Computed values

With r²SCAN+rVV10, we obtain for the reaction AsH3(g) → AsH2* + H* (dissociative adsorption; AsH2 goes to the Ga atom and H to the P atom) at two bonded surface atoms (bare Ga and bare P) on bare In$_{0.5}$Ga$_{0.5}$P(110) surface (1.36 nm² surface cell) (remark: one random arrangement of the alloy) a transition-state interatomic distance of the As–Ga bond made in the reaction of 2.49 angstrom, a transition-state interatomic distance of the H–P bond made in the reaction of 1.72 angstrom, a d(As–H) at the TS (bond cleaved) of 1.82 angstrom and a lower limit of the transition-state imaginary frequency of 881 cm⁻¹.